Compound & Space group & Case & Functional & Remark & Result \\
\hline
rhombohedral La3RuIn & R3c, rhombohedral & Mg atom occupying an In lattice site, 1 in 6 & HSE & - & density of states within about 0.4 eV of the Fermi level 0.590 states/eV per atom \\
trigonal HfNb7C6Si2 & P3m1, trigonal & - & MGGAC & - & density of states within about 0.4 eV of the Fermi level 0.384 states/eV per atom \\
CaAu2Si2 & I4/mmm & neutral Ca vacancy, 25-atom cell & r²SCAN & - & density of states within about 0.4 eV of the Fermi level 0.339 states/eV per atom \\
hexagonal MoN & P63/mmc, hexagonal & Cl atom occupying a N lattice site, 25% Cl & WC & - & density of states within about 0.4 eV of the Fermi level 0.535 states/eV per atom \\
rhombohedral Pd2Te3 & R-3c, rhombohedral & - & GGA-PBEsol & - & density of states within about 0.4 eV of the Fermi level 0.517 states/eV per atom \\
TaRh7 & Fm-3m & - & r²SCAN & - & density of states within about 0.4 eV of the Fermi level 1.001 states/eV per atom \\
tetragonal Y2PdGa7 & P-4m2, tetragonal & Cd atom occupying a Ga lattice site (site 2 of 5), 1 in 28 & r2SCAN+rVV10+SOC & - & density of states within about 0.4 eV of the Fermi level 0.274 states/eV per atom \\
tetragonal Ti4O5 & I4/m, tetragonal & C atom occupying an O lattice site (5-fold site), 20% C & TPSS & - & density of states within about 0.4 eV of the Fermi level 0.339 states/eV per atom \\
cubic Pt6CuSb & Fm-3m, cubic & - & r²SCAN & - & density of states within about 0.4 eV of the Fermi level 0.696 states/eV per atom \\
rhombohedral PdCu6 & R-3m, rhombohedral & neutral Pd vacancy, 28-atom cell & DFT-LDA & - & density of states within about 0.4 eV of the Fermi level 0.308 states/eV per atom \\
trigonal Hf2Ni3CuAl2 & P3m1, trigonal & - & HLE17 & - & density of states within about 0.4 eV of the Fermi level 0.666 states/eV per atom \\
tetragonal Pd9Al2Bi & P4/mmm, tetragonal & Cu atom occupying a Pd lattice site (site 1 of 4), 1 in 36 & GGA-PBEsol & - & density of states within about 0.4 eV of the Fermi level 0.546 states/eV per atom \\
tetragonal SrCd2Ge2 & I4/mmm, tetragonal & - & GGA-PBEsol & - & density of states within about 0.4 eV of the Fermi level 0.366 states/eV per atom \\
NiAs-type AlAs & P63/mmc & Ga substituting for Al, 1 in 24 & AM05 & - & density of states within about 0.4 eV of the Fermi level 0.243 states/eV per atom \\
triclinic La6Ge2Te3S & P-1, triclinic & - & r2SCAN+SOC & - & density of states within about 0.4 eV of the Fermi level 0.375 states/eV per atom \\
La6GeSe5 & C2/m & I substituting for Se (site 3 of 3), 1 in 15 & r2SCAN+SOC & - & density of states within about 0.4 eV of the Fermi level 0.517 states/eV per atom \\
monoclinic InAu2Bi & Cm, monoclinic & - & BLYP & - & density of states within about 0.4 eV of the Fermi level 0.366 states/eV per atom \\
monoclinic Sb3AsTe3 & Pm, monoclinic & - & r2SCAN+D3(BJ) & - & density of states within about 0.4 eV of the Fermi level 0.158 states/eV per atom \\
famatinite-type Cu3AsSe4 & - & - & vdW-DF3-opt2 & - & density of states within about 0.4 eV of the Fermi level 0.442 states/eV per atom \\
trigonal Ta4V2C3 & P3m1, trigonal & neutral vanadium self-interstitial, 36-atom cell & r²SCAN & - & density of states within about 0.4 eV of the Fermi level 0.402 states/eV per atom \\
orthorhombic Pt13Ni3 & Amm2, orthorhombic & Au atom occupying a Ni lattice site (next to 2 Ni and 10 Pt), 1 in 6 & BEEF-vdW & - & density of states within about 0.4 eV of the Fermi level 1.417 states/eV per atom; spin polarisation near the Fermi level -24.26 %; net spin moment of the cell 10.76 μB; largest spin moment on one atom 0.880 μB \\
CoNiAs & P-62m & neutral H interstitial, 27-atom cell & r²SCAN & - & density of states within about 0.4 eV of the Fermi level 0.620 states/eV per atom \\
orthorhombic Ca2AgSi3 & Fmmm, orthorhombic & Pd atom occupying an Ag lattice site, 1 in 4 & GGA-PBEsol & - & density of states within about 0.4 eV of the Fermi level 0.265 states/eV per atom \\
cubic TiIr7 & Fm-3m, cubic & - & DFT-LDA & - & density of states within about 0.4 eV of the Fermi level 0.775 states/eV per atom \\
TiMnFe4 & F-43m & - & MS-PBEl & doubtful & density of states within about 0.4 eV of the Fermi level 0.636 states/eV per atom; spin polarisation near the Fermi level 6.91 %; largest spin moment on one atom 3.693 μB \\
rhombohedral AgInSe2 & R-3m, rhombohedral & Hg atom occupying an Ag lattice site, 1 in 7 & GGA-PBEsol & - & density of states within about 0.4 eV of the Fermi level 0.331 states/eV per atom \\
Sr2Cu3InSn4 & C222 & La substituting for Sr, 1 in 6 & GGA-PBEsol & - & density of states within about 0.4 eV of the Fermi level 0.311 states/eV per atom \\
cubic Pd3PtCu4 & Im-3m, cubic & - & N12 & doubtful: the average over energy may be far from the value at the Fermi level itself, and can even change the other way & density of states within about 0.4 eV of the Fermi level 1.133 states/eV per atom \\
Ca2Pt3PdSi4 & C222 & neutral Pt interstitial, 30-atom cell & optB88-vdW & - & density of states within about 0.4 eV of the Fermi level 0.413 states/eV per atom \\
monoclinic Au8In & C2/m, monoclinic & neutral C interstitial, 27-atom cell & HSE & - & density of states within about 0.4 eV of the Fermi level 0.232 states/eV per atom \\
trigonal Sr6PtNi & P-31c, trigonal & Pd atom occupying a Pt lattice site, 1 in 4 & HSE & - & density of states within about 0.4 eV of the Fermi level 0.568 states/eV per atom \\
orthorhombic Pd8In2Bi & Cmmm, orthorhombic & Sn atom occupying an In lattice site, 1 in 6 & r2SCAN+SOC & - & density of states within about 0.4 eV of the Fermi level 0.364 states/eV per atom \\